V2CoPt8 [C2/m, monoclinic] by r²SCAN => calculated band gap 0.00 eV
low-temperature argyrodite Ag8SnSe6 by HSE => calculated band gap 0.84 eV [measured: optical gap = 0.83 eV (β', 295 K, absorption edge)]
NbCrPd14 [P4/mmm, tetragonal] by r²SCAN => calculated band gap 0.00 eV
HgZr2I4 [C2/m] by HSE => calculated band gap 0.71 eV
Sr2Ni3PdSb4 [P-4m2, tetragonal] by r²SCAN => calculated band gap 0.00 eV
CsBeP [C2/m, monoclinic] by r²SCAN+rVV10 => calculated band gap 2.05 eV
BaMn(CO3)2 [R-3] by HSE => calculated band gap 5.15 eV
CsKSiTeS2 [C2/m, monoclinic] by HSE => calculated band gap 2.88 eV
C10H14N8O2 [P-1, triclinic] by HSE => calculated band gap 2.24 eV
BaSrMgAsP [Cmc21] by HSE => calculated band gap 1.62 eV
Gd2TeSe2 [Immm, orthorhombic] by HSE => calculated band gap 2.11 eV
SrCaRh2Si2 [P4mm, tetragonal] by r²SCAN => calculated band gap 0.00 eV
chalcopyrite BeSiN2 [I-42d] by HSE => calculated band gap 4.87 eV
Ca3SnBr8 [R-3m] by HSE => calculated band gap 3.05 eV
Sr2RuInN [P4/mmm, tetragonal] by HSE => calculated band gap 0.00 eV
Ga7Sn6 [R-3m, rhombohedral] by r²SCAN => calculated band gap 0.00 eV
Ba4Mn3ThO12 [R-3m] by r²SCAN+U => calculated band gap 2.94 eV
ZnGaCr4Se8 [F-43m] by r²SCAN => calculated band gap 0.00 eV
RbAcRhO3 [C2/m, monoclinic] by HSE => calculated band gap 0.00 eV
hexagonal LiCdBO3 by HSE => calculated band gap 3.89 eV
La4N2Se2S [C2/m, monoclinic] by r²SCAN => calculated band gap 1.19 eV
CuSnVS4 [Imma, orthorhombic] by r²SCAN => calculated band gap 0.00 eV
LiYAsH [P4/nmm, tetragonal] by HSE => calculated band gap 1.17 eV
NbPt9In2 [P4/mmm, tetragonal] by r²SCAN => calculated band gap 0.00 eV